Relaxed structures from a DFT study of a Si vacancy near the interface of pseudomorphic Si on Si0.75Ge0.25(001)

They can include metastable forms and reference structures, such as a clean host or a free molecule. Learned potentials proposed many of the starting structures, and made any amorphous part.

A periodic cell (Ge60Si419, charge +2), relaxed in HSE06:
479
Lattice="12.287 12.287 0 -12.287 12.287 0 0 0 32.6992" pbc="T T T"
Si -0.616 1.872 0.692
Ge -1.851 5.528 0.711
Si 1.847 6.746 0.707
Si -6.768 8 0.708
Si 5.521 7.999 0.704
Ge -3.083 9.221 0.712
Ge 9.205 9.22 0.716
Ge 0.636 10.404 0.69
Si -7.977 11.673 0.716
Si 4.312 11.67 0.711
Si -4.299 12.894 0.681
Si 7.988 12.891 0.687
Si -0.617 14.159 0.691
Si -9.221 15.347 0.71
Si 3.065 15.347 0.711
Si -5.547 16.612 0.684
Si 6.74 16.616 0.689
Ge -1.848 17.812 0.717
Si 1.846 19.032 0.712
Ge 0.636 22.692 0.695
Si 2.428 4.896 2.049
Si -6.125 6.167 2.046
Si 6.162 6.165 2.041
Ge 0.013 0.028 2.081
Si -1.218 3.668 2.094
Si -2.447 7.378 2.111
Si 1.243 8.557 2.099
Si -7.385 9.83 2.079
Si 4.903 9.829 2.077
Si -3.739 11.083 2.075
Si 8.549 11.082 2.08
Ge 0.013 12.313 2.078
Si -8.594 13.515 2.071
Si 3.695 13.512 2.068
Ge -4.91 14.753 2.071
Ge 7.377 14.753 2.073
Si -1.216 15.952 2.097
Si 2.428 17.181 2.052
Si -2.446 19.664 2.113
Si 1.243 20.844 2.102
Si 0.607 4.316 3.44
Ge 4.288 5.548 3.419
Si -4.303 6.774 3.419
Si 3.069 9.221 3.448
Si 6.731 10.449 3.444
Si -5.555 10.451 3.443
Si 1.884 12.903 3.448
Si -6.767 14.1 3.443
Si 5.519 14.099 3.443
Si 0.608 16.602 3.442
Ge 4.288 17.835 3.421
Si -4.304 19.059 3.418
Si -3.038 3.058 3.459
Si -0.598 7.967 3.458
Si -9.218 9.222 3.45
Ge -1.886 11.676 3.479
Ge 10.401 11.677 3.482
Si -10.404 12.904 3.45
Si -3.038 15.344 3.459
Si -0.598 20.254 3.461
Ge 1.22 2.459 4.843
Ge -3.674 4.925 4.827
Si 0.005 6.134 4.829
Si 3.644 7.388 4.813
Si -4.924 8.597 4.761
Si 7.362 8.595 4.761
Si -1.212 9.798 4.801
Si -9.796 11.078 4.798
Si 2.491 11.077 4.796
Si -6.143 12.291 4.812
Si 6.144 12.29 4.813
Ge 1.221 14.744 4.843
Ge -3.675 17.211 4.827
Si 0.005 18.42 4.831
Si 3.644 19.675 4.815
Si -1.212 22.085 4.802
Si -2.478 13.544 4.868
Si 9.809 13.545 4.87
Ge -7.373 15.947 4.85
Ge 4.914 15.946 4.851
Si -0.647 1.844 6.237
Si -1.806 5.515 6.217
Si 1.839 6.744 6.189
Ge -6.756 7.957 6.17
Ge 5.53 7.957 6.17
Ge -3.067 9.163 6.167
Ge 0.626 10.465 6.187
Si -7.986 11.726 6.165
Si 4.3 11.726 6.165
Si -4.328 12.936 6.188
Si 7.958 12.936 6.188
Si -0.647 14.13 6.237
Si -5.517 16.579 6.229
Si 6.77 16.579 6.229
Si -1.806 17.801 6.218
Si 1.839 19.031 6.19
Ge -3.068 21.45 6.167
Ge 0.626 22.752 6.188
Si 3.058 3.079 6.251
Si 3.058 15.364 6.252
Si 1.22 8.577 7.538
Si 1.22 20.864 7.537
Si -0.002 0.031 7.6
Si -1.227 3.685 7.596
Si 2.452 4.923 7.58
Si -2.474 7.313 7.575
Ge -7.36 9.878 7.555
Ge 4.926 9.878 7.555
Ge -3.668 11.079 7.569
Ge 8.618 11.079 7.569
Si -0.001 12.317 7.6
Si -8.598 13.525 7.576
Si 3.689 13.524 7.576
Si -4.916 14.75 7.577
Si 7.371 14.75 7.577
Si -1.227 15.971 7.596
Si 2.452 17.209 7.58
Si -6.151 18.394 7.581
Si 6.138 18.394 7.581
Si -2.475 19.6 7.575
Si 0.62 4.306 8.949
Si 4.301 5.494 8.936
Si -4.309 6.708 8.922
Ge 3.033 9.229 8.948
Si -5.513 10.453 8.949
Si 6.773 10.452 8.949
Si -10.438 12.925 8.937
Si 1.85 12.924 8.937
Si -6.76 14.161 8.927
Si 5.527 14.16 8.927
Si -3.077 15.345 8.944
Si 9.21 15.346 8.944
Si 0.621 16.592 8.948
Si 4.302 17.78 8.935
Si -4.31 18.995 8.921
Ge -0.625 20.275 8.949
Ge 3.033 21.516 8.947
Ge -0.625 7.989 8.951
Si -1.814 11.684 8.972
Si 10.472 11.684 8.972
Si 1.265 2.477 10.297
Si -3.723 4.887 10.292
Si 0.027 6.132 10.324
Ge 3.693 7.335 10.347
Ge -4.902 8.582 10.315
Ge 7.383 8.581 10.315
Si -9.891 11.09 10.31
Si 2.396 11.09 10.312
Ge -6.112 12.316 10.315
Ge 6.174 12.316 10.316
Si -2.465 13.511 10.305
Si 9.821 13.511 10.306
Si 1.267 14.763 10.297
Si -7.376 15.966 10.32
Si 4.912 15.966 10.321
Si -3.724 17.174 10.291
Si 0.027 18.419 10.322
Ge 3.693 19.622 10.345
Si -1.233 22.141 10.349
Si -1.232 9.854 10.35
Ge -0.59 1.814 11.674
Si 3.072 3.084 11.688
Ge -1.872 5.56 11.664
Si 1.826 6.734 11.724
Si -6.736 7.944 11.724
Si 5.55 7.943 11.727
Si -3.064 9.248 11.711
Si 9.222 9.247 11.707
Si 0.613 10.438 11.699
Ge -8.028 11.687 11.689
Ge 4.259 11.687 11.692
Si -4.26 12.922 11.718
Si 8.026 12.923 11.718
Ge -0.588 14.1 11.673
Si 3.074 15.37 11.689
Si -5.538 16.583 11.682
Si 6.749 16.582 11.683
Ge -1.872 17.848 11.662
Si 1.826 19.021 11.721
Si 0.612 22.725 11.697
Si 1.251 8.604 13.044
Si -4.896 14.765 13.046
Si 7.39 14.765 13.048
Si 1.251 20.891 13.04
Ge -1.231 3.694 13.099
Si 2.47 4.909 13.07
Si -2.501 7.407 13.061
Ge -7.361 9.802 13.101
Ge 4.924 9.802 13.104
Si -3.677 11.076 13.076
Si 8.608 11.074 13.073
Si 0.011 12.247 13.084
Si -8.644 13.54 13.066
Si 3.644 13.541 13.071
Ge -1.23 15.981 13.094
Si 2.471 17.197 13.068
Si -6.136 18.402 13.081
Si 6.153 18.404 13.078
Si -2.503 19.694 13.058
Si 0.01 24.532 13.081
Si 0.654 4.296 14.435
Si 4.301 5.526 14.441
Si -4.309 6.764 14.439
Ge -0.626 8.021 14.421
Si -1.835 11.666 14.432
Si 10.449 11.663 14.426
Si -10.443 12.864 14.426
Si 1.845 12.865 14.43
Ge -6.761 14.134 14.435
Ge 5.53 14.134 14.441
Si -3.11 15.391 14.449
Si 0.654 16.584 14.431
Si 4.303 17.815 14.436
Si -4.309 19.053 14.438
Ge -0.627 20.308 14.416
Si 3.046 9.189 14.464
Si -5.492 10.454 14.461
Si 6.795 10.455 14.462
Si 9.173 15.391 14.454
Si 3.047 21.476 14.46
Ge 1.243 2.436 15.82
Si -3.7 4.937 15.815
Ge 0.019 6.128 15.83
Si 3.69 7.361 15.808
Si -4.904 8.603 15.804
Si 7.379 8.603 15.804
Si -1.239 9.864 15.826
Si -9.831 11.042 15.798
Si 2.454 11.043 15.803
Si -6.145 12.265 15.823
Si 6.144 12.262 15.83
Ge -2.478 13.525 15.815
Ge 9.808 13.518 15.813
Ge 1.241 14.729 15.82
Si -7.372 15.998 15.826
Si 4.917 16.005 15.825
Si -3.699 17.222 15.808
Ge 0.017 18.416 15.825
Si 3.693 19.649 15.803
Si -1.242 22.15 15.822
Si -0.623 1.845 17.207
Si -1.866 5.515 17.187
Si 1.881 6.763 17.2
Si -6.753 7.991 17.153
Si 5.533 7.993 17.155
Si -3.072 9.214 17.169
Si 9.213 9.216 17.168
Si 0.613 10.455 17.169
Si -7.996 11.661 17.16
Si 4.291 11.663 17.163
Si -4.335 12.887 17.195
Si 7.958 12.887 17.204
Si -0.618 14.139 17.214
Si -9.186 15.363 17.199
Si 3.105 15.369 17.193
Si -5.529 16.603 17.169
Si 6.753 16.603 17.178
Si -1.867 17.805 17.183
Si 1.881 19.051 17.191
Si 0.612 22.741 17.16
Si -1.236 3.685 18.544
Si 2.468 4.912 18.544
Si -6.146 6.163 18.532
Si 6.141 6.154 18.519
Si -2.455 7.373 18.524
Si 1.234 8.611 18.525
Si -7.366 9.828 18.513
Si 4.91 9.827 18.518
Si -3.691 11.049 18.53
Si 8.596 11.04 18.544
Si -0.001 12.287 18.537
Si -8.588 13.5 18.532
Si 3.694 13.513 18.526
Si -4.923 14.751 18.52
Si 7.364 14.751 18.53
Si 2.465 17.209 18.543
Si -2.466 19.659 18.519
Si 1.234 20.898 18.514
Si 0.002 24.565 18.536
Si -1.242 15.986 18.552
Si 0.614 4.305 19.882
Si 4.308 5.536 19.885
Si -4.297 6.76 19.878
Si -0.61 7.985 19.873
Si -9.213 9.22 19.862
Si 3.072 9.222 19.88
Si -5.532 10.438 19.878
Si 6.746 10.441 19.881
Si -1.846 11.665 19.88
Si 10.453 11.674 19.89
Si -10.453 12.904 19.886
Si 1.847 12.905 19.877
Si -6.755 14.133 19.882
Si 5.528 14.13 19.883
Si -3.083 15.352 19.884
Si 9.209 15.355 19.885
Si 0.627 16.594 19.892
Si 4.297 17.815 19.896
Si -4.306 19.051 19.876
Si -0.611 20.273 19.856
Si 1.233 2.459 21.235
Si -3.686 4.915 21.231
Si 0.003 6.146 21.232
Si 3.683 7.378 21.231
Si -4.906 8.601 21.227
Si 7.357 8.599 21.228
Si -1.227 9.825 21.228
Si -9.799 11.04 21.242
Si 2.458 11.064 21.232
Si -6.131 12.29 21.223
Si 6.141 12.288 21.233
Si -2.461 13.509 21.229
Si 9.824 13.508 21.238
Si 1.224 14.746 21.235
Si -7.371 15.977 21.23
Si 4.918 15.977 21.24
Si -3.701 17.2 21.221
Si -0.025 18.459 21.244
Si 3.691 19.698 21.245
Si -1.235 22.078 21.244
Si 1.865 18.98 22.546
Si 0.593 22.806 22.539
Si -0.615 1.843 22.57
Si 3.074 3.083 22.581
Si -1.84 5.525 22.578
Si 1.843 6.763 22.582
Si -6.739 7.98 22.584
Si 5.522 7.991 22.585
Si -3.067 9.21 22.582
Si 9.194 9.222 22.582
Si 0.613 10.444 22.579
Si -7.972 11.694 22.582
Si 4.297 11.681 22.582
Si -4.298 12.897 22.584
Si 7.98 12.9 22.585
Si -0.619 14.122 22.579
Si 3.069 15.362 22.573
Si -5.532 16.587 22.585
Si 6.764 16.584 22.585
Si -1.857 17.798 22.578
Si -1.226 3.684 23.939
Si 2.459 4.922 23.933
Si -6.135 6.138 23.935
Si 6.144 6.147 23.927
Si -2.453 7.366 23.933
Si 1.227 8.604 23.933
Si -7.372 9.832 23.901
Si 4.909 9.836 23.934
Si -3.688 11.052 23.929
Si 8.591 11.062 23.938
Si -0.005 12.283 23.932
Si -8.597 13.53 23.931
Si 3.681 13.522 23.94
Si -4.914 14.742 23.93
Si 7.373 14.742 23.937
Si -1.235 15.962 23.931
Si -2.461 19.657 23.9
Si -0.001 0.002 23.965
Si 2.455 17.204 23.965
Si -3.072 3.072 25.285
Si 0.617 4.308 25.284
Si 4.303 5.533 25.285
Si -4.293 6.752 25.285
Si -0.614 7.987 25.285
Si -9.151 9.241 25.316
Si 3.069 9.219 25.283
Si -5.53 10.442 25.295
Si 6.749 10.446 25.286
Si -1.848 11.669 25.288
Si 10.426 11.687 25.288
Si -10.438 12.926 25.284
Si 1.837 12.899 25.284
Si -6.756 14.136 25.283
Si 5.528 14.127 25.284
Si -3.075 15.351 25.285
Si 0.605 16.568 25.285
Si 4.316 17.803 25.285
Si -4.302 19.043 25.295
Si -0.693 20.246 25.329
Si 1.227 2.473 26.643
Si -3.687 4.911 26.639
Si -0.001 6.147 26.638
Si 3.686 7.376 26.63
Si -4.915 8.595 26.629
Si 7.373 8.604 26.63
Si -1.23 9.828 26.636
Si -9.865 11.068 26.619
Si 2.456 11.059 26.635
Si -6.15 12.288 26.629
Si 6.138 12.287 26.639
Si -2.46 13.512 26.638
Si 9.826 13.527 26.648
Si 1.229 14.735 26.643
Si -7.371 15.977 26.632
Si 4.917 15.962 26.641
Si -3.686 17.195 26.63
Si 0.032 18.422 26.626
Si 3.659 19.636 26.616
Si -1.205 22.144 26.625
Si -0.613 1.851 27.993
Si 3.076 3.079 27.986
Si -1.845 5.526 27.987
Si 1.845 6.762 27.984
Si -6.762 7.996 27.97
Si 5.528 7.983 27.981
Si -3.073 9.217 27.987
Si 0.614 10.445 27.985
Si -7.984 11.662 27.978
Si 4.295 11.674 27.989
Si -4.306 12.899 27.987
Si 7.979 12.904 27.987
Si -0.616 14.129 27.99
Si 3.073 15.357 27.989
Si -5.533 16.586 27.988
Si 6.756 16.582 27.988
Si -1.854 17.823 27.979
Si 1.844 19.047 28.002
Si -3.071 21.491 27.979
Si 0.617 22.733 28.003
Si 0.003 0.011 29.342
Si -1.23 3.691 29.349
Si 2.46 4.922 29.336
Si 6.137 6.142 29.333
Si -2.466 7.369 29.332
Si 1.232 8.605 29.335
Si -7.378 9.822 29.329
Si 4.919 9.826 29.328
Si -3.691 11.059 29.337
Si 8.61 11.065 29.331
Si 0.004 12.286 29.337
Si -8.61 13.516 29.33
Si 3.686 13.516 29.344
Si -4.922 14.741 29.336
Si 7.365 14.741 29.345
Si -1.221 15.977 29.337
Si 2.461 17.197 29.341
Si 6.123 18.424 29.326
Si -2.456 19.658 29.334
Si 1.232 20.891 29.347
Si 0.623 4.306 30.69
Si 4.296 5.532 30.695
Si -4.319 6.764 30.673
Si -0.617 7.983 30.674
Si -9.205 9.21 30.694
Si 3.083 9.209 30.686
Si -5.536 10.445 30.684
Si 6.758 10.44 30.679
Si -1.841 11.68 30.682
Si 10.448 11.681 30.686
Si -10.441 12.902 30.695
Si 1.844 12.901 30.693
Si -6.764 14.125 30.692
Si 5.524 14.13 30.701
Si -3.079 15.36 30.683
Si 9.208 15.356 30.691
Si 0.621 16.592 30.692
Si 4.294 17.818 30.699
Si -4.312 19.046 30.68
Si -0.616 20.269 30.683
Si 1.231 2.463 32.043
Si -3.721 4.914 32.021
Si 0.018 6.156 32.032
Si -4.95 8.594 32.028
Si 7.344 8.595 32.029
Si -1.233 9.826 32.007
Si -9.79 11.064 32.032
Si 2.498 11.061 32.027
Si -6.147 12.283 32.044
Si 6.148 12.282 32.042
Si -2.453 13.519 32.041
Si 9.832 13.519 32.049
Si 1.231 14.746 32.043
Si -7.388 15.972 32.046
Si -3.713 17.199 32.023
Si 0.02 18.44 32.037
Si -1.232 22.115 32.012
Si 3.684 7.372 32.054
Si 4.901 15.973 32.054
Si 3.683 19.657 32.059

A periodic cell (Ge60Si419, charge +1, net moment 1 μB), relaxed in HSE06:
479
Lattice="12.287 12.287 0 -12.287 12.287 0 0 0 32.6992" pbc="T T T"
Si -0.614 1.871 0.688
Ge -1.851 5.527 0.708
Si 1.847 6.745 0.704
Si -6.768 7.999 0.704
Si 5.522 7.998 0.7
Ge -3.085 9.219 0.708
Ge 9.206 9.219 0.712
Ge 0.636 10.402 0.687
Si -7.978 11.672 0.712
Si 4.314 11.668 0.708
Si -4.3 12.892 0.676
Si 7.99 12.889 0.683
Si -0.617 14.157 0.688
Si -9.221 15.346 0.706
Si 3.065 15.346 0.708
Si -5.547 16.61 0.677
Si 6.74 16.614 0.686
Ge -1.848 17.811 0.712
Si 1.846 19.031 0.707
Ge 0.636 22.691 0.69
Si 2.428 4.894 2.046
Si -6.125 6.166 2.043
Si 6.163 6.163 2.037
Si 2.428 17.18 2.049
Ge 0.014 0.026 2.078
Si -1.218 3.667 2.091
Si -2.447 7.377 2.108
Si 1.243 8.556 2.097
Si -7.385 9.829 2.076
Si 4.904 9.827 2.075
Si -3.739 11.082 2.072
Si 8.55 11.08 2.077
Ge 0.013 12.312 2.075
Si -8.594 13.513 2.067
Si 3.697 13.51 2.065
Ge -4.91 14.752 2.067
Ge 7.378 14.752 2.07
Si -1.216 15.951 2.094
Si -2.445 19.663 2.11
Si 1.243 20.843 2.099
Si 0.607 4.316 3.437
Ge 4.288 5.547 3.416
Si -4.303 6.773 3.417
Si -9.218 9.221 3.448
Si 3.069 9.22 3.446
Si 6.732 10.448 3.442
Si -5.556 10.451 3.44
Si -10.404 12.903 3.448
Si 1.885 12.901 3.445
Si -6.767 14.099 3.44
Si 5.52 14.098 3.441
Si 0.608 16.601 3.44
Ge 4.288 17.834 3.419
Si -4.304 19.058 3.414
Si -3.038 3.057 3.457
Si -0.599 7.966 3.456
Ge -1.887 11.675 3.477
Ge 10.401 11.676 3.48
Si -3.039 15.343 3.456
Si -0.598 20.253 3.458
Ge 1.22 2.458 4.842
Ge -3.674 4.924 4.826
Si 0.005 6.133 4.828
Si 3.644 7.387 4.812
Si -4.924 8.597 4.76
Si 7.362 8.594 4.759
Si -1.212 9.798 4.799
Si -9.796 11.077 4.796
Si 2.491 11.076 4.795
Si -6.143 12.291 4.811
Si 6.144 12.289 4.811
Ge 1.222 14.743 4.841
Ge -7.373 15.946 4.849
Ge 4.915 15.945 4.85
Ge -3.675 17.21 4.825
Si 0.005 18.42 4.829
Si 3.644 19.675 4.814
Si -1.211 22.084 4.801
Si -2.478 13.543 4.867
Si 9.809 13.544 4.868
Si -0.647 1.844 6.237
Si -1.806 5.515 6.217
Si 1.839 6.744 6.189
Ge -6.756 7.958 6.169
Ge 5.53 7.956 6.169
Ge -3.067 9.163 6.167
Ge 0.626 10.464 6.186
Si -7.986 11.726 6.165
Si 4.301 11.725 6.165
Si -4.328 12.936 6.187
Si 7.959 12.935 6.188
Si -0.647 14.13 6.236
Si -5.517 16.578 6.229
Si 6.77 16.578 6.229
Si -1.807 17.801 6.217
Si 1.839 19.031 6.189
Ge -3.068 21.449 6.167
Ge 0.626 22.752 6.188
Si 3.058 3.078 6.25
Si 3.058 15.364 6.251
Si 1.22 8.577 7.538
Si 1.22 20.864 7.538
Si -0.001 0.03 7.6
Si -1.227 3.685 7.597
Si 2.452 4.923 7.58
Si -2.474 7.313 7.575
Ge -7.36 9.879 7.556
Ge 4.927 9.878 7.555
Ge -3.668 11.079 7.57
Ge 8.618 11.078 7.569
Si -0.001 12.317 7.6
Si -8.598 13.525 7.577
Si 3.69 13.524 7.577
Si -4.916 14.75 7.577
Si 7.371 14.75 7.578
Si -1.227 15.971 7.596
Si 2.452 17.209 7.58
Si -6.15 18.393 7.582
Si 6.137 18.394 7.582
Si -2.475 19.599 7.575
Si 4.301 5.494 8.937
Si -4.309 6.709 8.923
Ge 3.033 9.229 8.949
Si -10.438 12.925 8.938
Si 1.85 12.925 8.938
Si -6.76 14.161 8.929
Si 5.527 14.16 8.929
Si -3.077 15.346 8.945
Si 9.21 15.346 8.946
Si 0.62 16.593 8.949
Si 4.302 17.781 8.937
Si -4.31 18.995 8.923
Ge 3.033 21.517 8.949
Si 0.62 4.306 8.95
Ge -0.625 7.989 8.952
Si -5.513 10.453 8.951
Si 6.773 10.452 8.951
Si -1.814 11.685 8.973
Si 10.472 11.684 8.973
Ge -0.625 20.276 8.951
Si 1.264 2.478 10.299
Si -3.724 4.888 10.294
Si 0.026 6.132 10.325
Ge 3.693 7.335 10.349
Ge -4.903 8.583 10.318
Ge 7.384 8.581 10.317
Si -9.891 11.09 10.313
Si 2.397 11.091 10.314
Ge -6.113 12.317 10.318
Ge 6.174 12.316 10.318
Si -2.465 13.512 10.308
Si 9.821 13.512 10.308
Si 1.266 14.764 10.299
Si -7.375 15.966 10.323
Si 4.912 15.966 10.322
Si -3.724 17.174 10.294
Si 0.027 18.419 10.324
Ge 3.693 19.622 10.348
Si -1.233 9.855 10.353
Si -1.233 22.141 10.351
Ge -0.59 1.814 11.678
Si 3.072 3.084 11.691
Ge -1.873 5.562 11.667
Si 1.825 6.735 11.726
Si -6.737 7.945 11.727
Si 5.551 7.944 11.729
Si -3.065 9.25 11.714
Si 9.223 9.247 11.711
Si 0.613 10.44 11.701
Ge -8.029 11.687 11.694
Ge 4.259 11.688 11.695
Si -4.261 12.924 11.722
Si 8.026 12.923 11.721
Ge -0.588 14.101 11.677
Si 3.073 15.372 11.691
Si -5.538 16.583 11.686
Si 6.748 16.584 11.685
Ge -1.872 17.848 11.666
Si 1.825 19.022 11.725
Si 0.612 22.726 11.7
Si 1.251 8.605 13.046
Si 1.25 20.891 13.046
Ge -1.232 3.695 13.102
Si 2.47 4.91 13.073
Si -2.503 7.409 13.065
Ge -7.363 9.803 13.106
Ge 4.926 9.802 13.107
Si -3.678 11.077 13.081
Si 8.61 11.075 13.077
Si 0.011 12.248 13.087
Si -8.645 13.541 13.071
Si 3.643 13.542 13.073
Si -4.896 14.765 13.052
Si 7.389 14.766 13.051
Ge -1.229 15.982 13.1
Si 2.47 17.198 13.073
Si -6.135 18.404 13.084
Si 6.15 18.405 13.082
Si -2.501 19.695 13.064
Si 0.01 24.533 13.086
Si 0.653 4.297 14.437
Si 4.302 5.528 14.442
Si -4.312 6.767 14.444
Ge -0.627 8.022 14.424
Si -1.836 11.668 14.436
Si 10.45 11.664 14.433
Si -10.443 12.864 14.433
Si 1.844 12.867 14.434
Ge -6.762 14.134 14.441
Ge 5.527 14.136 14.444
Si 0.654 16.586 14.438
Si 4.301 17.818 14.442
Si -4.307 19.054 14.444
Ge -0.626 20.309 14.425
Si 3.047 9.19 14.466
Si -5.494 10.455 14.467
Si 6.797 10.455 14.467
Si -3.11 15.394 14.455
Si 9.172 15.392 14.457
Si 3.045 21.477 14.467
Ge 1.241 2.438 15.824
Si -3.703 4.939 15.818
Ge 0.018 6.13 15.832
Si 3.692 7.363 15.81
Si -4.91 8.604 15.812
Si 7.385 8.604 15.812
Si -1.241 9.865 15.829
Si -9.834 11.043 15.808
Si 2.454 11.044 15.805
Si -6.149 12.263 15.831
Si 6.144 12.264 15.831
Ge -2.477 13.527 15.821
Ge 9.808 13.52 15.816
Ge 1.242 14.73 15.826
Si -7.371 16.002 15.829
Si 4.914 16.007 15.83
Si -3.694 17.226 15.817
Ge 0.02 18.418 15.836
Si 3.69 19.65 15.813
Si -1.239 22.152 15.831
Si -0.623 1.845 17.213
Si -1.868 5.517 17.188
Si 1.881 6.766 17.201
Si -6.759 7.994 17.166
Si 5.535 7.994 17.158
Si -3.075 9.216 17.172
Si 9.219 9.217 17.18
Si 0.612 10.457 17.17
Si -8 11.66 17.172
Si 4.291 11.664 17.165
Si -4.336 12.888 17.2
Si 7.956 12.888 17.205
Si -0.618 14.143 17.221
Si -9.184 15.366 17.2
Si 3.104 15.374 17.202
Si -5.528 16.604 17.173
Si 6.749 16.608 17.182
Si -1.863 17.809 17.197
Si 1.88 19.054 17.207
Si 0.613 22.742 17.175
Si -1.238 3.689 18.545
Si 2.468 4.916 18.544
Si -6.157 6.161 18.541
Si 6.145 6.156 18.524
Si -2.458 7.374 18.526
Si 1.233 8.613 18.526
Si -7.383 9.825 18.533
Si 4.912 9.828 18.521
Si -3.695 11.05 18.535
Si 8.601 11.049 18.546
Si -0.001 12.288 18.539
Si -8.595 13.506 18.535
Si 3.695 13.513 18.528
Si -4.923 14.753 18.526
Si 7.363 14.754 18.529
Si -2.45 19.665 18.539
Si 1.234 20.9 18.534
Si 0 24.571 18.544
Si -1.232 15.99 18.563
Si 2.465 17.209 18.556
Si 0.614 4.308 19.882
Si 4.31 5.537 19.886
Si -4.302 6.762 19.878
Si -0.612 7.987 19.873
Si 3.073 9.223 19.88
Si -5.538 10.438 19.882
Si 6.751 10.442 19.882
Si -1.848 11.667 19.881
Si 10.452 11.668 19.899
Si -10.448 12.9 19.894
Si 1.846 12.906 19.879
Si -6.758 14.133 19.883
Si 5.529 14.131 19.884
Si -3.081 15.354 19.886
Si 9.205 15.358 19.885
Si 0.626 16.611 19.914
Si 4.289 17.828 19.916
Si -4.3 19.053 19.879
Si -0.601 20.281 19.895
Si 3.062 21.508 19.9
Si 1.228 2.464 21.231
Si -3.689 4.918 21.23
Si 0.002 6.15 21.231
Si 3.686 7.378 21.232
Si -4.914 8.601 21.23
Si 7.366 8.602 21.231
Si -1.23 9.826 21.229
Si 2.459 11.064 21.232
Si -6.14 12.289 21.227
Si 6.143 12.288 21.233
Si -2.462 13.51 21.231
Si 9.825 13.516 21.234
Si 1.228 14.746 21.235
Si -7.37 15.977 21.233
Si 4.915 15.974 21.239
Si -3.693 17.202 21.225
Si -9.84 11.049 21.262
Si 0.018 18.47 21.283
Si 3.655 19.681 21.281
Si -1.207 22.11 21.263
Si -0.624 1.871 22.574
Si 3.071 3.082 22.579
Si -1.846 5.54 22.577
Si 1.844 6.764 22.581
Si -6.751 7.976 22.578
Si 5.529 7.989 22.584
Si -3.073 9.215 22.581
Si 9.211 9.228 22.575
Si 0.613 10.443 22.578
Si -7.989 11.689 22.575
Si 4.302 11.67 22.582
Si -4.303 12.898 22.583
Si 7.985 12.901 22.583
Si -0.617 14.123 22.579
Si 3.076 15.341 22.579
Si -5.527 16.586 22.583
Si 6.761 16.584 22.584
Si -1.843 17.802 22.573
Si 0.607 22.763 22.639
Si 1.847 19.05 22.687
Si -0.012 0.036 23.932
Si -1.232 3.704 23.933
Si 2.461 4.923 23.931
Si -2.458 7.376 23.932
Si 1.227 8.604 23.932
Si -7.389 9.826 23.893
Si 4.914 9.829 23.933
Si -3.698 11.053 23.928
Si 8.597 11.062 23.935
Si -0.008 12.282 23.931
Si -8.602 13.526 23.929
Si 3.686 13.505 23.937
Si -4.915 14.742 23.93
Si 7.373 14.742 23.935
Si -1.231 15.965 23.931
Si 2.465 17.175 23.944
Si -6.134 18.433 23.926
Si 6.146 18.424 23.935
Si -2.446 19.661 23.892
Si -3.071 3.074 25.282
Si 0.616 4.31 25.281
Si 4.308 5.533 25.282
Si -4.297 6.751 25.281
Si -0.615 7.987 25.282
Si -9.194 9.207 25.276
Si 3.071 9.217 25.281
Si -5.545 10.436 25.288
Si 6.755 10.445 25.282
Si -1.853 11.667 25.285
Si 10.438 11.696 25.276
Si -10.453 12.926 25.273
Si 1.838 12.893 25.282
Si -6.76 14.134 25.278
Si 5.53 14.122 25.282
Si -3.072 15.35 25.28
Si 0.619 16.559 25.279
Si 4.31 17.788 25.28
Si -4.288 19.045 25.288
Si -0.652 20.246 25.3
Si 1.228 2.471 26.637
Si -3.688 4.91 26.637
Si 0 6.147 26.636
Si 3.688 7.374 26.627
Si -4.92 8.594 26.625
Si 7.379 8.602 26.624
Si -1.232 9.827 26.633
Si -9.872 11.053 26.59
Si 2.456 11.056 26.634
Si -6.154 12.285 26.623
Si 6.141 12.284 26.636
Si -2.461 13.51 26.636
Si 9.827 13.526 26.642
Si 1.229 14.73 26.641
Si -7.37 15.975 26.628
Si 4.92 15.957 26.64
Si -3.682 17.195 26.626
Si 0.037 18.417 26.614
Si 3.657 19.629 26.603
Si -1.193 22.141 26.601
Si -0.612 1.852 27.988
Si 3.075 3.078 27.981
Si -1.845 5.525 27.984
Si 1.847 6.761 27.981
Si -6.769 7.99 27.96
Si 5.533 7.982 27.976
Si -3.077 9.215 27.983
Si 0.614 10.442 27.982
Si -7.996 11.653 27.959
Si 4.297 11.671 27.985
Si -4.309 12.896 27.981
Si 7.982 12.903 27.984
Si -0.616 14.124 27.988
Si 3.074 15.352 27.986
Si -5.531 16.585 27.982
Si 6.757 16.578 27.987
Si -1.846 17.821 27.969
Si 1.846 19.042 27.994
Si -3.058 21.491 27.963
Si 0.618 22.732 27.99
Si 0.004 0.008 29.333
Si -1.229 3.69 29.345
Si 2.461 4.92 29.333
Si 6.139 6.141 29.328
Si -2.467 7.367 29.328
Si 1.233 8.603 29.332
Si -7.382 9.82 29.317
Si 4.921 9.824 29.324
Si -3.692 11.058 29.333
Si 8.616 11.06 29.322
Si 0.003 12.283 29.335
Si -8.612 13.509 29.318
Si 3.686 13.514 29.341
Si -4.922 14.739 29.331
Si 7.367 14.738 29.343
Si -1.221 15.975 29.331
Si 2.461 17.194 29.336
Si 6.121 18.423 29.32
Si -2.452 19.657 29.323
Si 1.233 20.889 29.336
Si 0.623 4.305 30.686
Si 4.298 5.531 30.691
Si -4.32 6.762 30.669
Si -0.618 7.981 30.67
Si -9.206 9.208 30.686
Si 3.084 9.208 30.682
Si -5.54 10.442 30.676
Si 6.763 10.438 30.671
Si -1.843 11.677 30.679
Si 10.451 11.68 30.68
Si -10.441 12.901 30.688
Si 1.844 12.898 30.69
Si -6.767 14.121 30.683
Si 5.525 14.128 30.699
Si -3.078 15.358 30.677
Si 9.21 15.354 30.689
Si 0.621 16.589 30.687
Si 4.294 17.815 30.695
Si -4.308 19.045 30.672
Si -0.614 20.268 30.675
Si 1.232 2.46 32.038
Si -3.721 4.913 32.017
Si 0.019 6.155 32.029
Si -4.951 8.592 32.023
Si 7.346 8.593 32.023
Si -1.234 9.824 32.004
Si -9.79 11.062 32.025
Si 2.499 11.059 32.024
Si -6.148 12.281 32.037
Si 6.15 12.278 32.038
Si -2.453 13.518 32.038
Si 9.834 13.516 32.044
Si 1.231 14.744 32.04
Si -7.389 15.968 32.039
Si -3.712 17.198 32.017
Si 0.02 18.439 32.031
Si -1.231 22.113 32.006
Si 3.685 7.371 32.051
Si 4.901 15.972 32.051
Si 3.683 19.656 32.053
